Mg<sub>6</sub>TiO<sub>8</sub> in Fm-3m, cubic / rigid-ion Morse (force field) / V/N: 10 Å³ per atom
W<sub>3</sub>TiC<sub>2</sub>Ge<sub>2</sub> in P3m1, trigonal, constrained to the Nb<sub>3</sub>TiC<sub>2</sub>Ge<sub>2</sub> lattice / DFT-PBEsol / C33: 244.1 GPa / C44: 85.39 GPa / Poisson's ratio (Voigt–Reuss–Hill average): 0.303 / longitudinal sound speed in the polycrystalline material: 4.814 km/s / polycrystalline shear wave velocity: 2.558 km/s / θ<sub>D</sub> from elastic constants: 354.9 K
α-CF<sub>4</sub>, (001) plane strained biaxially by +1% / GW (G₀W₀@r²SCAN) / calculated E<sub>g</sub>: 14.6 eV
Sc2AlNbO7 in C2/m, C2/m order with 0% unlike pairs / HSE12 / calculated E<sub>g</sub>: 3.5 eV
Gd<sub>3</sub>S<sub>2</sub>F<sub>4</sub> in I4/mmm, tetragonal / DFT (r2SCAN) / formation energy: -3.5 eV/atom
Wadsley–Roth Nb<sub>12</sub>WO<sub>33</sub>, (100) plane strained biaxially by +0.5% / SevenNet-0 (machine-learned potential) / ΔE vs. the undeformed cell: 0.448 meV atom⁻¹ / half-trace of the in-plane stress tensor (compression negative): 0.996 GPa
InAl<sub>5</sub>P<sub>2</sub>Sb<sub>4</sub> in Cm, monoclinic / DFT (r2SCAN) / V/N: 27 Å³ per atom
PuRh<sub>3</sub> in Pm-3m, cubic, (110) plane strained biaxially by +1% / MS-B86bl / calculated E<sub>g</sub>: 0.0 eV [experiment: unstrained PuRh3 (AuCu3 type, Pm-3m): band gap = 0 eV (metallic, no gap)]
BaPdZn3 in Pm-3m, at 6 GPa / DFT (LDA) / V/N: 20 Å³ per atom
Kr in P6<sub>3</sub>/mmc, hexagonal / vdW-DF3-opt1 / V/N: 42 Å³ per atom
Ti<sub>2</sub>TaCr in P4/mmm, tetragonal / DFT (r2SCAN) / calculated E<sub>g</sub>: 0.0 eV
Sc<sub>2</sub>IrCo in P4/mmm, tetragonal / PET-OMat-S (machine-learned potential) / V/N: 16 Å³ per atom